Simulation summary

scheelite-type YAsO4
functional: DFT (r2SCAN)
minimum arsenic–oxygen bond distance d_min: 1.70 Å
minimum yttrium–oxygen bond distance d_min: 2.34 Å